DFT results

compound; space group; case; method; remark; result
Al5 Cu4 Ru1; Cm, no. 8; v(Cu)^{0} (next to 6 Al, 3 Cu and 1 Ru), simulation box of 30 atoms; optB88-vdW; -; density of states within about 0.4 eV of the Fermi level 0.355 states/eV per atom
La5 N1 S4; R-3m, no. 166; -; HSE; -; density of states within about 0.2 eV of the Fermi level 0.380 states/eV per atom
Ni2 Si3; P63/mmc, no. 194; Co(Ni), 1/12 substitution; HSE; -; substitution energy 0.45 eV
S1 Zr1; P4/nmm, no. 129; Re(Zr), 1/16 substitution; r²SCAN; -; density of states within about 0.4 eV of the Fermi level 0.460 states/eV per atom
ordered Hg0.6Zn0.4Te(1 0 0) surface; I-4m2, no. 119; 6.7-Å-thick slab; HSE; -; calculated smallest direct gap 1.644 eV
Ni2 Ti3 W1(1 0 1) surface; P4/mmm, no. 123; 11.7-Å-thick slab; EAM (force field); -; surface energy 1.92 J/m2
ordered Ta0.75Nb0.25Mo; P4/mmm, no. 123; Zr(Ta) (site 3 of 3), 1/12 substitution; r²SCAN+SOC; -; density of states within about 0.4 eV of the Fermi level 0.758 states/eV per atom
Cu1 La1 Pd1 Y1; F-43m, no. 216; -; LDA; -; density of states within about 0.4 eV of the Fermi level 0.806 states/eV per atom
Ti2CF2 MXene; -; two-dimensional crystal, 2 ML; HSE06+D3(BJ); -; calculated band gap 0.00 eV
P1 S4 Sc1; P-1, no. 2; -; HSE06+D3; -; "lattice constant a 6.204 Å; lattice constant b 6.467 Å; lattice constant c 6.819 Å; density 2.513 g/cm³; mean distance to the nearest neighbour 2.110 Å; mean spacing of the layers 6.806 Å"
ordered AlAs0.5Sb0.5; Pm, no. 6; Si(Al) (site 1 of 6), 1/12 substitution; r²SCAN; -; substitution energy 1.82 eV
Al1 Cr4 Te8; F-43m, no. 216; v(Te)^{0} (3-fold site), simulation box of 26 atoms; GGA-PBEsol; -; "density of states within about 0.4 eV of the Fermi level 0.291 states/eV per atom; spin polarisation near the Fermi level 74.06 %; net spin moment of the cell 23.93 μB; largest spin moment on one atom 3.232 μB"
Al6N4AsP; Cm; -; r²SCAN; -; "hole mass (harmonic mean over directions) 1.003 m_e; shear modulus (Hill average) 87.03 GPa; Young's modulus (Hill average) 219.7 GPa; energy of mixing from Al3N2P and Al3N2As in the Cmc21 structure 1.555 meV/atom; Poisson's ratio (Hill average) 0.262; longitudinal speed of sound in a polycrystal 8.913 km/s"
ordered Sn0.0625Ge0.9375; Cm, no. 8; Sn(Ge)^{0} (site 14 of 15), Sn-rich case, periodic cell with 48 atoms; HSE; doubtful: it includes the strain energy of another functional's geometry; defect formation energy 0.24 eV
Mn3 Si1; Fm-3m, no. 225; -; PBEsol+DMFT; doubtful: the result may owe much to the strain of another method's geometry; "largest lasting moment of a d shell in the paramagnet 2.236 μB; largest instantaneous moment of a d shell 2.706 μB"
Bi2 O2 S1; Pnnm, no. 58; -; r²SCAN; -; calculated band gap 1.21 eV